{"compound": "TaNiCo4", "space_group": "F-43m", "method": "DFT-r2SCAN", "magnetic moment [μB/atom]": 1.04}